First-principles data

Q: What does r2SCAN give for BaNdO(BO3) (P-6m2, no. 187)?
A: The volume is 15.3 Å³/atom.

Task: estimate the r2SCAN+D4 result for AgSCN (C2/m, no. 12).
Answer: net magnetic moment 0.00 μB/atom

Q: What does r2SCAN+rVV10 give for CaTl2 (P63/mmc, no. 194)?
A: The volume is 28.2 Å³/atom.

Q: What does r2SCAN, for the best-conducting or the mean polarisation give for AuGa4 (Im-3m, no. 229)?
A: The energy of the lowest plasmon for the best-conducting or the mean polarisation is 12.73 eV.

Task: estimate the r2SCAN result for GaBr2O4(ClO2) (P21/m, no. 11).
Answer: static dielectric constant 4.4

Task: estimate the r2SCAN+rVV10 result for Sr3PbO4 (Pm-3m).
Answer: net magnetic moment 0.00 μB/atom

Task: estimate the r2SCAN+rVV10 result for BaAg2SnTe4 (I222, no. 23).
Answer: net magnetic moment 0.00 μB/atom

Task: estimate the HSE06 result for Bi4GaB11S24 (P1).
Answer: calculated band gap 2.99 eV